Computed values

monoclinic Al1 B1 N2 [Cm, no. 8]; DFT (PBE); mass per unit volume 3.312 g cm⁻³; mean nearest-neighbour distance 1.671 Å; a 10.49 Å; cell length b 2.840 Å; c-axis length 4.999 Å; lattice parameter β (conventional cell) 117.7 °
orthorhombic B2 In2 N3 P1 [Pmm2, no. 25], external pressure of 2 GPa; HSE06@PBE; theoretical smallest direct gap 1.353 eV
CoNiSi2 [P4mm]; DFT-LDA; mass per unit volume 6.592 g cm⁻³; mean nearest-neighbour distance 2.318 Å; a 3.061 Å; c-axis length 4.671 Å; ⟨dNN⟩ (Co site, 6-fold coordination) 2.322 Å
Li4Mg2SiSn [Cmm2]; DFT (PBEsol); average volume per atom 17 Å3/atom
hexagonal NiAgIn intermetallic [P63/mmc, no. 194]; DFT (PBE); mass per unit volume 9.190 g cm⁻³; mean nearest-neighbour distance 2.696 Å; a 4.581 Å; c-axis length 5.595 Å; ⟨dNN⟩ (Ag site, 11-fold coordination) 2.862 Å
monoclinic AuAg7InGa intermetallic [Pm, no. 6]; MACE-MPA-0 (machine-learned potential) (remark: without LO-TO splitting); highest-frequency Γ mode without LO–TO splitting 149 1/cm
TiSe2, sheet; CHGNet 0.3.0 (machine-learned potential); mean in-plane stiffness (2D Young's modulus) 15.24 N/m
tetragonal strontium niobium titanium oxide (Sr2NbTiO6) [P4/mmm, no. 123]; r2SCAN meta-GGA; mass per unit volume 5.425 g cm⁻³; mean nearest-neighbour distance 2.135 Å; a 3.982 Å; c-axis length 7.954 Å; ⟨dNN⟩ (Nb site, 6-fold coordination) 1.994 Å
orthorhombic C2 Ca1 O6 Sr1 [Pmc21, no. 26], +1.5% isotropic strain within the (001) plane; DFT-LDA (remark: doubtful); direction-averaged hole mass mh (harmonic mean) 3.640 m_0
monoclinic As2 Ga3 P1 [Cm, no. 8], +1.2% [001] uniaxial strain; HSE06@PBE; theoretical band gap 1.2 eV
PbPd2O3 [Cmmm]; DFT (PBEsol); average volume per atom 15 Å3/atom
Laves phase CsBi2 [Fd-3m]; DFT (PBE); average volume per atom 40 Å3/atom
cubic LiZnAuSn intermetallic [F-43m, no. 216], external pressure of 3 GPa; r²SCAN+SOC; density of states N(E) averaged over approximately EF ± 0.2 eV 0.207 states/eV per atom; average electron speed at the Fermi level 10.57 10⁵ m/s
W4Se5S3 [Cm], -2.4% biaxial strain in the (100) plane; HSE06+D3(BJ); theoretical smallest direct gap 1.698 eV
rhombohedral Ge1 O4 Zn3 [R3m, no. 160], +1% isotropic strain within the (0001) plane; DFT-LDA (remark: doubtful); direction-averaged hole mass mh (harmonic mean) 2.855 m_0
hexagonal tantalum molybdenum selenide (TaMoSe4) [P-6m2, no. 187], +2% [11-20] uniaxial strain; rev-vdW-DF2; density of states N(E) averaged over approximately EF ± 0.2 eV 0.442 states/eV per atom
rhombohedral mercury zinc telluride (HgZnTe2) [R3m, no. 160], +3% isotropic strain within the (0001) plane; Stillinger-Weber (force field); E(ε) − E(0) 14.45 meV/atom; direction-averaged in-plane stress σip (positive for tension) 2.444 GPa
hexagonal As3 Ba2 Br3 Hf2 [P-6m2, no. 187]; DFT (PBE); average volume per atom 30 Å3/atom
monoclinic aluminum tantalum nitride (Al3Ta3N8) [Pm, no. 6], +1.5% isotropic strain within the (001) plane; MACE-MPA-0 (machine-learned potential); average volume per atom 13 Å3/atom
rhombohedral ruthenium cobalt silicide (RuCo3Si4) [R3, no. 146], +1.5% isotropic strain within the (10-10) plane; DFT (PBE); net magnetic moment μ 0.1 μB/atom
tetragonal N2 Si1 Zr1 [P4/mmm, no. 123]; DFT (PBEsol); mass per unit volume 5.499 g cm⁻³; mean nearest-neighbour distance 2.223 Å; a 3.144 Å; c-axis length 4.500 Å; ⟨dNN⟩ (Si site, 6-fold coordination) 2.232 Å
trigonal Al3 As2 P1 [P3m1, no. 156], -1% [11-20] uniaxial strain; MACE-MPA-0 (machine-learned potential); average volume per atom 22 Å3/atom
rhombohedral strontium cadmium fluoride (SrCdF4) [R-3m, no. 166]; DFT (PBEsol); average volume per atom 14 Å3/atom
orthorhombic Br1 Cl2 Cs3 [Immm, no. 71], -2.4% [100] uniaxial strain; DFT (PBE); average volume per atom 46 Å3/atom